Calculated properties

In2GaP2As in Cm, neutral P on the As site, 36 atoms/cell
functional: SOGGA
calculated max. energy gap near E_F: 0.390 eV
calculated E_LUMO − E_HOMO: 0.390 eV

alpha-antimony telluride, B on the Sb site, 1 out of 14
functional: MS-B86bl
calculated max. energy gap near E_F: 0.516 eV
calculated E_LUMO − E_HOMO: 0.516 eV
lab value: undoped Sb2Te3 (tetradymite, R-3m): band gap 0.3 eV (298 K)